DFT results

In2GaAlSe6, sheet, +6% biaxial strain in its plane; DFT-PBE; direction-averaged hole mass mh (harmonic mean) 0.619 m_e
pyrophanite (MnO3Ti), in the ZnTiO3 lattice; DFT-r2SCAN (remark: doubtful); direction-averaged hole mass mh (harmonic mean) 2.157 m_e
cubic AgLaO6SrTe in F-43m; DFT-r2SCAN (remark: doubtful); direction-averaged hole mass mh (harmonic mean) 0.751 m_e
monoclinic AlGa3O6 in Cm, -1.5% biaxial (010) strain at constant perpendicular cell length; DFT-PBEsol (remark: doubtful); direction-averaged hole mass mh (harmonic mean) 0.885 m_e